Simulation summary

With RPBE, we obtain for the point defect P_{i} in PtSi [Pnma, orthorhombic] (remark: not checked against measurements; the crystal distorts easily, so it may depend on the cell) a formation energy relative to the most stable P site in the extreme Pt-rich limit, where a native defect has zero formation energy of 2.81 eV, a formation energy relative to the most stable P site in the extreme Si-rich limit, where a native defect has zero formation energy of 2.29 eV and a defect formation energy relative to the lowest-energy P site, with chemical potentials halfway between their extremes of 2.52 eV. With RPBE, we obtain for the point defect P_{W} in W [Im-3m, cubic] (remark: not checked against measurements) a defect formation energy relative to the lowest-energy P site of 0.00 eV. Calculations on the point defect P_{Si} in TiSi [Pnma, orthorhombic] with PBEsol (remark: not checked against measurements) yield a formation energy relative to the most stable P site in the extreme Ti-rich limit, where a native defect has zero formation energy of 0.00 eV, a formation energy relative to the most stable P site in the extreme Si-rich limit, where a native defect has zero formation energy of 0.00 eV and a defect formation energy relative to the lowest-energy P site, with chemical potentials halfway between their extremes of 0.00 eV. Calculations on the point defect P_{Mo} in Mo3Si [Pm-3n, cubic] with PBEsol (remark: not checked against measurements) yield a formation energy relative to the most stable P site in the extreme Mo-rich limit, where a native defect has zero formation energy of 3.18 eV, a formation energy relative to the most stable P site in the extreme Si-rich limit, where a native defect has zero formation energy of 0.00 eV and a defect formation energy relative to the lowest-energy P site, with chemical potentials halfway between their extremes of 1.32 eV. Calculations on P on Si's site in NiSi2 [Fm-3m] with RPBE (remark: not checked against measurements; the real crystal may never be dilute in its defects) yield a formation energy relative to the most stable P site in the extreme Ni-rich limit, where a native defect has zero formation energy of 0.00 eV, a formation energy relative to the most stable P site in the extreme Si-rich limit, where a native defect has zero formation energy of 0.08 eV and a defect formation energy relative to the lowest-energy P site, with chemical potentials halfway between their extremes of 0.00 eV. With PBEsol, we obtain for the point defect P_{i} in Mo [Im-3m, cubic] (remark: not checked against measurements; may not be converged with the cell's size) a defect formation energy relative to the lowest-energy P site of 3.99 eV. Calculations on the point defect P_{i} in ZrSi2 [Cmcm, orthorhombic] with r²SCAN (remark: not checked against measurements; a host atom left its site as it relaxed) yield a formation energy relative to the most stable P site in the extreme Zr-rich limit, where a native defect has zero formation energy of 3.85 eV, a formation energy relative to the most stable P site in the extreme Si-rich limit, where a native defect has zero formation energy of 2.28 eV and a defect formation energy relative to the lowest-energy P site, with chemical potentials halfway between their extremes of 3.06 eV. With r²SCAN, we obtain for the point defect P_{i} in CoSi2 [Fm-3m, cubic] (remark: not checked against measurements; a host atom left its site as it relaxed) a formation energy relative to the most stable P site in the extreme Co-rich limit, where a native defect has zero formation energy of 1.41 eV, a formation energy relative to the most stable P site in the extreme Si-rich limit, where a native defect has zero formation energy of 1.33 eV and a defect formation energy relative to the lowest-energy P site, with chemical potentials halfway between their extremes of 1.18 eV. With RPBE, we obtain for the point defect P_{Si} in NiSi [Pnma, orthorhombic] (remark: not checked against measurements) a formation energy relative to the most stable P site in the extreme Ni-rich limit, where a native defect has zero formation energy of 0.00 eV, a formation energy relative to the most stable P site in the extreme Si-rich limit, where a native defect has zero formation energy of 0.04 eV and a defect formation energy relative to the lowest-energy P site, with chemical potentials halfway between their extremes of 0.00 eV. With RPBE, we obtain for the point defect P_{Ni} in Ni2Si [Pnma, orthorhombic] (4c Ni position, closest atom Si at 2.32 Å) (remark: not checked against measurements) a formation energy relative to the most stable P site in the extreme Ni-rich limit, where a native defect has zero formation energy of 3.31 eV, a formation energy relative to the most stable P site in the extreme Si-rich limit, where a native defect has zero formation energy of 0.24 eV and a defect formation energy relative to the lowest-energy P site, with chemical potentials halfway between their extremes of 1.77 eV. Calculations on the point defect P_{i} in RhSi [Pnma, orthorhombic] with RPBE (remark: not checked against measurements; a host atom left its site as it relaxed; may not be converged with the cell's size; may depend on the cell's size) yield a formation energy relative to the most stable P site in the extreme Rh-rich limit, where a native defect has zero formation energy of 4.38 eV, a formation energy relative to the most stable P site in the extreme Si-rich limit, where a native defect has zero formation energy of 1.54 eV and a defect formation energy relative to the lowest-energy P site, with chemical potentials halfway between their extremes of 2.96 eV. Calculations on the point defect P_{Si} in VSi2 [P6_222, hexagonal] with RPBE (remark: not checked against measurements) yield a formation energy relative to the most stable P site in the extreme V-rich limit, where a native defect has zero formation energy of 0.00 eV, a formation energy relative to the most stable P site in the extreme Si-rich limit, where a native defect has zero formation energy of 0.00 eV and a defect formation energy relative to the lowest-energy P site, with chemical potentials halfway between their extremes of 0.00 eV. With r²SCAN, we obtain for P on Ta's site in Ta [Im-3m] (remark: not checked against measurements) a defect formation energy relative to the lowest-energy P site of 0.00 eV. With PBEsol, we obtain for P on Ir's site in Ir [Fm-3m] (remark: not checked against measurements) a defect formation energy relative to the lowest-energy P site of 0.00 eV. Calculations on the point defect P_{i} in Ag [Fm-3m, cubic] with PBEsol (remark: not checked against measurements) yield a defect formation energy relative to the lowest-energy P site of 1.46 eV. Calculations on P on Al's site in Al3Sc [Pm-3m] with PBEsol (remark: not checked against measurements) yield a formation energy relative to the most stable P site in the extreme Al-rich limit, where a native defect has zero formation energy of 0.05 eV, a formation energy relative to the most stable P site in the extreme Sc-rich limit, where a native defect has zero formation energy of 0.00 eV and a defect formation energy relative to the lowest-energy P site, with chemical potentials halfway between their extremes of 0.00 eV. With PBEsol, we obtain for the point defect P_{Nb} in Nb [Im-3m, cubic] (remark: not checked against measurements) a defect formation energy relative to the lowest-energy P site of 0.00 eV.